- NaHgNpCl$_6$ in P312: r2SCAN+rVV10 Hg atomic magnetic moment μ(Hg) 0.28 μB, Np atomic magnetic moment μ(Np) 3.10 μB
- Y$_2$MnNi$_4$Ge$_3$ in P$\bar{4}$m2: DFT-r2SCAN yttrium 4d density of states at the Fermi energy per eV per yttrium atom 0.78, manganese 3d density of states at the Fermi energy per eV per manganese atom 0.41, nickel 3d density of states at the Fermi energy per eV per nickel atom 0.56, germanium 4s density of states at the Fermi energy per eV per germanium atom 0.027, germanium 4p density of states at the Fermi energy per eV per germanium atom 0.38
- Sc$_3$Rh$_3$GeAs$_2$ in P$\bar{6}$2m: DFT-r2SCAN Ge 4p orbital occupancy per atom 3.0, germanium 4p band centre (filled states only, Fermi level at zero) -4.09 eV, As 4s orbital occupancy per atom 1.5, arsenic 4s band centre (filled states only, Fermi level at zero) -12.23 eV, As 4p orbital occupancy per atom 3.9, arsenic 4p band centre (filled states only, Fermi level at zero) -4.32 eV
- ScRh3Zn2 in P-3m1: DFT-r2SCAN d$_{NN}$(Rh–Zn) 2.57 angstrom, d$_{NN}$(Sc–Rh) 2.62 angstrom
- α-BaZrF$_6$: DFT-r2SCAN stiffness coefficient c$_{44}$ 17.5 GPa, stiffness coefficient c$_{55}$ 27.2 GPa, stiffness coefficient c$_{66}$ 28.9 GPa, stiffness coefficient c$_{15}$ -13.1 GPa, stiffness coefficient c$_{25}$ 2.9 GPa, stiffness coefficient c$_{35}$ -1.0 GPa
- Sr$_4$PdGa in C2/c: DFT-r2SCAN average volume per atom 36.7 Å^3/atom
- C$_{16}$H$_{12}$N$_2$O$_3$ in P$\bar{1}$: r2SCAN+rVV10 electron DOS effective mass 2.8 mₑ, effective density of states in the conduction band at 300 K 1.2e+20 cm^-3, energy offset of the second conduction band from the first 0.18 eV, m$_h$ 5.5 mₑ, m*$_{DOS}$,h 5.8 mₑ, effective density of states at the valence band edge at 300 K 3.5e+20 cm^-3
- MnSnF4 in C2/c: r2SCAN+U d$_{NN}$(Mn–F) 2.06 angstrom, d$_{NN}$(Sn–F) 2.46 angstrom
- CoRhPd in Cmcm: DFT-r2SCAN Co 3d orbital occupancy per atom 7.6, cobalt 3d band centre (filled states only, Fermi level at zero) -3.01 eV, Rh 4d orbital occupancy per atom 8.3, rhodium 4d band centre (filled states only, Fermi level at zero) -2.71 eV, Pd 4d orbital occupancy per atom 9.3, palladium 4d band centre (filled states only, Fermi level at zero) -2.83 eV
- TiMn2GaC2 in P63/mmc: DFT-r2SCAN net magnetic moment μ 0.00 μ_B/atom
- KLi$_2$OsBr$_8$ in P$\bar{1}$: r2SCAN+rVV10 electron DOS effective mass 9.3 mₑ, effective density of states in the conduction band at 300 K 7.2e+20 cm^-3, energy difference from the first conduction band to the next with the same spin 0.00 eV, m$_h$ 3.3 mₑ, m*$_{DOS}$,h 4.0 mₑ, effective density of states at the valence band edge at 300 K 2e+20 cm^-3
- Ba$_3$Zn$_8$Ga$_3$ in C2/m: DFT-r2SCAN 400–700 nm absorption cross section per volume of a sphere in water in the small-particle limit 15 μm²/μm³, 700–1350 nm absorption cross section per volume of a sphere in water in the small-particle limit 5.1 μm²/μm³
- Sr$_2$MgPt$_4$In$_3$ in P$\bar{4}$m2: DFT-r2SCAN average partial charge on strontium by Bader partitioning 1.45 e, average partial charge on magnesium by Bader partitioning 1.52 e, average partial charge on platinum by Bader partitioning -1.46 e, average partial charge on indium by Bader partitioning 0.48 e
- SrNb$_2$O$_4$ in Pbcm: DFT-r2SCAN average partial charge on strontium by Bader partitioning 1.61 e, average partial charge on niobium by Bader partitioning 1.81 e, average partial charge on oxygen by Bader partitioning -1.31 e
- RaPd$_2$S$_4$ in P2$_1$/m: r2SCAN shifted to the HSE06 gap long-wavelength refractive index 2.85, high-frequency relative permittivity 8.13, n(589 nm) 3.52, long-wavelength birefringence 0.186, birefringence at 589 nm 0.547, direct-transition absorption onset at α = 1 × 10⁴ cm⁻¹ 2.09 eV
- ZrCr$_3$Ge$_2$ in P6$_3$/mmc: DFT-r2SCAN d$_{NN}$(Cr–Ge) 2.49 angstrom, shortest Cr–Cr bond length 2.54 angstrom, d$_{NN}$(Zr–Ge) 2.83 angstrom
- YNi3Si3 in I4/mmm: DFT-r2SCAN average volume per atom 13.6 Å^3/atom
- Ca$_2$Pt$_3$AgAl$_4$ in P$\bar{4}$m2: DFT-r2SCAN stiffness coefficient c$_{11}$ 125 GPa, stiffness coefficient c$_{12}$ 76.0 GPa, stiffness coefficient c$_{13}$ 103 GPa, stiffness coefficient c$_{33}$ 134 GPa, stiffness coefficient c$_{44}$ 32.5 GPa, stiffness coefficient c$_{66}$ 23.1 GPa
- La$_3$IrGa$_3$Si$_2$ in P$\bar{6}$2m: DFT-r2SCAN formation enthalpy -0.76 eV per atom
- Sc4AgAl12 in Im-3m: DFT-r2SCAN (remark: metallic, and in good metals electrons carry most of the heat) Pugh's ductility index (B/G) 1.61, speed of longitudinal sound waves 7.02 km/s, S-wave velocity V$_S$ 4.09 km/s, Debye sound velocity v$_D$ 4.54 km/s, Debye characteristic temperature 520 K, amorphous limit of the lattice thermal conductivity 1.3 W m-1 K-1
- Li$_3$PaSn$_2$Te$_6$ in C2/m: r2SCAN+rVV10 d$_{NN}$(Pa–Te) 3.00 angstrom, d$_{NN}$(Li–Te) 3.01 angstrom, d$_{NN}$(Sn–Te) 3.12 angstrom
- MgTa2Ir2 in P4/mbm: DFT-r2SCAN formation enthalpy -0.49 eV per atom
- Zn$_2$VO$_4$ in P4$_1$22: DFT-HSE06 magnitude of the largest V magnetic moment within atomic spheres 0.79 μB
- CsCrPuCl6 in C2: r2SCAN+U occupied Pu 5f band center relative to the valence band maximum -1.13 eV, Cl 3p orbital occupancy per atom 5.5, occupied Cl 3p band center relative to the valence band maximum -3.41 eV